Formula & Symmetry & System & Functional & Result \\
\hline
Cd2ZnTe3 & Cc & - & AMSET without the carriers' screening of phonons (r²SCAN's bands fitted to HSE06's, with spin-orbit coupling) & ratio of POP to total scattering rate for holes in the pristine crystal at room temperature 96 %; ratio of the maximum p-type power factor along the best axis to the worst-axis power factor at the same carrier concentration (AMSET, 300 K) 1.0; (S²σ)_max for hole doping along the highest-PF axis (AMSET, T = 300 K) 7.6 μW/(cm K²); electrical conductivity σ computed with AMSET for 10¹⁹ cm⁻³ hole doping at room temperature 71 S/cm; μ$_p$ from AMSET at room temperature and 10¹⁹ holes/cm³ 44 cm² V⁻¹ s⁻¹ \\
niobium nickel selenide (Nb$_2$Ni$_3$Se$_8$) & Pbam & - & AMSET without the carriers' screening of phonons (r²SCAN's bands fitted to HSE06's, with spin-orbit coupling) & ratio of POP to total scattering rate for holes in the pristine crystal at room temperature 85 %; ratio of the maximum p-type power factor along the best axis to the worst-axis power factor at the same carrier concentration (AMSET, 300 K) 1.8; (S²σ)_max for hole doping along the highest-PF axis (AMSET, T = 300 K) 41.3 μW/(cm K²); electrical conductivity σ computed with AMSET for 10¹⁹ cm⁻³ hole doping at room temperature 102 S/cm; μ$_p$ from AMSET at room temperature and 10¹⁹ holes/cm³ 64 cm² V⁻¹ s⁻¹ \\
niobium palladium selenide (Nb$_2$Pd$_3$Se$_8$) & Pbam & - & AMSET without the carriers' screening of phonons (r²SCAN's bands fitted to HSE06's, with spin-orbit coupling) & ratio of POP to total scattering rate for holes in the pristine crystal at room temperature 81 %; ratio of the maximum p-type power factor along the best axis to the worst-axis power factor at the same carrier concentration (AMSET, 300 K) 16.2; (S²σ)_max for hole doping along the highest-PF axis (AMSET, T = 300 K) 32.7 μW/(cm K²); electrical conductivity σ computed with AMSET for 10¹⁹ cm⁻³ hole doping at room temperature 34 S/cm; μ$_p$ from AMSET at room temperature and 10¹⁹ holes/cm³ 21 cm² V⁻¹ s⁻¹ \\
copper cadmium gallium telluride (CuCd$_2$GaTe$_4$) & I$\bar{4}$2m & - & AMSET without the carriers' screening of phonons (r²SCAN's bands fitted to HSE06's, with spin-orbit coupling) & ratio of POP to total scattering rate for holes in the pristine crystal at room temperature 95 %; ratio of the maximum p-type power factor along the best axis to the worst-axis power factor at the same carrier concentration (AMSET, 300 K) 1.1; (S²σ)_max for hole doping along the highest-PF axis (AMSET, T = 300 K) 11.5 μW/(cm K²); electrical conductivity σ computed with AMSET for 10¹⁹ cm⁻³ hole doping at room temperature 102 S/cm; μ$_p$ from AMSET at room temperature and 10¹⁹ holes/cm³ 64 cm² V⁻¹ s⁻¹ \\
barium scandium oxide (Ba$_3$Sc$_2$O$_6$) & I4/mmm & - & AMSET (r²SCAN's bands fitted to HSE06's, with spin-orbit coupling) & ratio of POP to total scattering rate for holes in the pristine crystal at room temperature 85 %; ratio of the maximum p-type power factor along the best axis to the worst-axis power factor at the same carrier concentration (AMSET, 300 K) 1000; (S²σ)_max for hole doping along the highest-PF axis (AMSET, T = 300 K) 7.1 μW/(cm K²); electrical conductivity σ computed with AMSET for 10¹⁹ cm⁻³ hole doping at room temperature 15 S/cm; μ$_p$ from AMSET at room temperature and 10¹⁹ holes/cm³ 9 cm² V⁻¹ s⁻¹ \\
Li2TiSiO5 & P4/nmm & - & AMSET without the carriers' screening of phonons (r²SCAN's bands fitted to HSE06's, with spin-orbit coupling) & ratio of POP to total scattering rate for holes in the pristine crystal at room temperature 100 %; ratio of the maximum p-type power factor along the best axis to the worst-axis power factor at the same carrier concentration (AMSET, 300 K) 2.6; (S²σ)_max for hole doping along the highest-PF axis (AMSET, T = 300 K) 0.8 μW/(cm K²); electrical conductivity σ computed with AMSET for 10¹⁹ cm⁻³ hole doping at room temperature 4 S/cm; μ$_p$ from AMSET at room temperature and 10¹⁹ holes/cm³ 3 cm² V⁻¹ s⁻¹ \\
MgGeAs2 & I-42d & - & AMSET without the carriers' screening of phonons (r²SCAN's bands fitted to HSE06's, with spin-orbit coupling) & ratio of POP to total scattering rate for holes in the pristine crystal at room temperature 95 %; ratio of the maximum p-type power factor along the best axis to the worst-axis power factor at the same carrier concentration (AMSET, 300 K) 1.6; (S²σ)_max for hole doping along the highest-PF axis (AMSET, T = 300 K) 11.6 μW/(cm K²); electrical conductivity σ computed with AMSET for 10¹⁹ cm⁻³ hole doping at room temperature 210 S/cm; μ$_p$ from AMSET at room temperature and 10¹⁹ holes/cm³ 131 cm² V⁻¹ s⁻¹ \\
mercury zinc selenide (HgZn$_2$Se$_3$) & Cc & - & AMSET without the carriers' screening of phonons (r²SCAN's bands fitted to HSE06's, with spin-orbit coupling) & ratio of POP to total scattering rate for holes in the pristine crystal at room temperature 97 %; ratio of the maximum p-type power factor along the best axis to the worst-axis power factor at the same carrier concentration (AMSET, 300 K) 1.2; (S²σ)_max for hole doping along the highest-PF axis (AMSET, T = 300 K) 6.0 μW/(cm K²); electrical conductivity σ computed with AMSET for 10¹⁹ cm⁻³ hole doping at room temperature 35 S/cm; μ$_p$ from AMSET at room temperature and 10¹⁹ holes/cm³ 22 cm² V⁻¹ s⁻¹ \\
calcium gallium nitride (CaGa$_2$N$_2$) & R$\bar{3}$m & - & AMSET without the carriers' screening of phonons (r²SCAN's bands fitted to HSE06's, with spin-orbit coupling) & ratio of POP to total scattering rate for holes in the pristine crystal at room temperature 93 %; ratio of the maximum p-type power factor along the best axis to the worst-axis power factor at the same carrier concentration (AMSET, 300 K) 7.9; (S²σ)_max for hole doping along the highest-PF axis (AMSET, T = 300 K) 17.9 μW/(cm K²); electrical conductivity σ computed with AMSET for 10¹⁹ cm⁻³ hole doping at room temperature 159 S/cm; μ$_p$ from AMSET at room temperature and 10¹⁹ holes/cm³ 99 cm² V⁻¹ s⁻¹ \\
sodium zinc gallium telluride (NaZn$_2$GaTe$_4$) & I$\bar{4}$2m & temperature: 300, bands: hse06, carriers: holes, doping: 19 & AMSET without the carriers' screening of phonons (r²SCAN's bands fitted to HSE06's, without spin-orbit coupling) & ratio of POP to total scattering rate for holes in the pristine crystal at room temperature 87 %; polar optical phonon scattering rate of holes in the pure crystal at room temperature 85.4 per ps; Seebeck coefficient calculated with AMSET at room temperature and a hole concentration of 10¹⁹ cm⁻³ 346 μV/K \\
strontium copper oxide (Sr$_4$Cu$_2$O$_7$) & P2$_1$/c & - & AMSET without the carriers' screening of phonons (r²SCAN's bands fitted to HSE06's, with spin-orbit coupling) & ratio of POP to total scattering rate for holes in the pristine crystal at room temperature 99 %; ratio of the maximum p-type power factor along the best axis to the worst-axis power factor at the same carrier concentration (AMSET, 300 K) 6.4; (S²σ)_max for hole doping along the highest-PF axis (AMSET, T = 300 K) 4.9 μW/(cm K²); electrical conductivity σ computed with AMSET for 10¹⁹ cm⁻³ hole doping at room temperature 10 S/cm; μ$_p$ from AMSET at room temperature and 10¹⁹ holes/cm³ 6 cm² V⁻¹ s⁻¹ \\
In2GeS & I-42d & - & AMSET without the carriers' screening of phonons (r²SCAN's bands fitted to HSE06's, with spin-orbit coupling) & ratio of POP to total scattering rate for holes in the pristine crystal at room temperature 87 %; ratio of the maximum p-type power factor along the best axis to the worst-axis power factor at the same carrier concentration (AMSET, 300 K) 1.3; (S²σ)_max for hole doping along the highest-PF axis (AMSET, T = 300 K) 34.3 μW/(cm K²); electrical conductivity σ computed with AMSET for 10¹⁹ cm⁻³ hole doping at room temperature 39 S/cm; μ$_p$ from AMSET at room temperature and 10¹⁹ holes/cm³ 24 cm² V⁻¹ s⁻¹ \\
chalcopyrite LiInTe$_2$ & - & - & AMSET without the carriers' screening of phonons (r²SCAN's bands fitted to HSE06's, with spin-orbit coupling) & ratio of POP to total scattering rate for holes in the pristine crystal at room temperature 96 %; ratio of the maximum p-type power factor along the best axis to the worst-axis power factor at the same carrier concentration (AMSET, 300 K) 1.1; (S²σ)_max for hole doping along the highest-PF axis (AMSET, T = 300 K) 6.0 μW/(cm K²); electrical conductivity σ computed with AMSET for 10¹⁹ cm⁻³ hole doping at room temperature 37 S/cm; μ$_p$ from AMSET at room temperature and 10¹⁹ holes/cm³ 23 cm² V⁻¹ s⁻¹ \\